DFT results

- monoclinic Hg<sub>2</sub>ZnTe<sub>3</sub> (Cc), La atom occupying a Hg lattice site (La<sub>Hg</sub>), Wyckoff site 4a, x = 0, y = 0.08, z = 0: r2SCAN+rVV10 with HSE06 band edges (+/0) level relative to the valence band maximum 0.66 eV, (+/0) level's depth below the conduction band minimum 0.00 eV
- tetragonal MgCdZn<sub>2</sub>Te<sub>4</sub> (I-42m), missing Te atom (v<sub>Te</sub>): DD-RSH-CAM (2+/0) level relative to the valence band maximum 1.16 eV, (2+/0) level's depth below the conduction band minimum 1.58 eV, (0/2-) level relative to the valence band maximum 2.22 eV, (0/2-) level's depth below the conduction band minimum 0.51 eV
- Ba2InSbSe5 (Cmc21), N on Se's site, site 4a at 0 0.28 0.03: r2SCAN+rVV10 with HSE06 band edges (remark: further charges may be stable; By its imaginary polar vibration the perfect crystal would distort at 0 K, and these numbers are for the undistorted form) (+/-) level relative to the valence band maximum 0.24 eV, (+/-) level's depth below the conduction band minimum 1.23 eV
- orthorhombic Sr<sub>3</sub>SnAs<sub>4</sub> (Pnma), Ge atom occupying an As lattice site (Ge<sub>As</sub>), 8d: 0.13, 0.53, 0.96: r2SCAN+rVV10 with HSE06 band edges (+/0) level relative to the valence band maximum 0.05 eV, (+/0) level's depth below the conduction band minimum 1.10 eV, (0/-) level relative to the valence band maximum 0.28 eV, (0/-) level's depth below the conduction band minimum 0.86 eV
- monoclinic Ag<sub>2</sub>HgSnSe<sub>3</sub>S (Cm), missing S atom (v<sub>S</sub>): HSE06 hybrid DFT (remark: further charges may be stable) (2+/0) level relative to the valence band maximum 0.25 eV, (2+/0) level's depth below the conduction band minimum 0.35 eV
- corundum (Al<sub>2</sub>O<sub>3</sub>), Ca atom occupying an Al lattice site adjacent to a Ca atom occupying an Al lattice site (Ca<sub>Al</sub>–Ca<sub>Al</sub>): PBE0 (remark: the host may rearrange around Ca_Al–Ca_Al(+2); the host may rearrange around Ca_Al–Ca_Al(+1)) (2+/+) level relative to the valence band maximum 0.67 eV
- Y2WO6 (P212121), Mg on Y's site, site 4a at 0.02 0.1 0.47: HSE06 hybrid DFT (+/-) level relative to the valence band maximum 1.22 eV, (+/-) level's depth below the conduction band minimum 3.77 eV
- zinc-blende ZnSe (F-43m), F atom occupying a Se lattice site (F<sub>Se</sub>): HSE06 hybrid DFT (+/-) level relative to the valence band maximum 2.13 eV, (+/-) level's depth below the conduction band minimum 0.28 eV
- low quartz (SiO<sub>2</sub>), N atom occupying an O lattice site adjacent to a Li interstitial (N<sub>O</sub>–Li<sub>i</sub>): PBE0 (+/0) level relative to the valence band maximum 2.72 eV
- 4H-SiC, Ga atom occupying a Si lattice site adjacent to interstitial C (Ga<sub>Si</sub>–C<sub>i</sub>): r2SCAN meta-GGA (+/0) level relative to the valence band maximum 1.23 eV, (0/-) level relative to the valence band maximum 1.68 eV
- monoclinic Hg<sub>2</sub>Ge<sub>2</sub>AsP<sub>3</sub> (C2), Sb atom occupying a Ge lattice site (Sb<sub>Ge</sub>): r2SCAN with HSE06 band edges (+/0) level relative to the valence band maximum 0.49 eV, (+/0) level's depth below the conduction band minimum 0.00 eV
- monoclinic ordered Hg<sub>0.5</sub>Zn<sub>0.5</sub>S (Cm), N atom occupying a S lattice site (N<sub>S</sub>), Wyckoff site 2a, x = 0.93, y = 0, z = 0.32: r2SCAN with HSE06 band edges (3+/2+) level relative to the valence band maximum 0.18 eV, (3+/2+) level's depth below the conduction band minimum 1.35 eV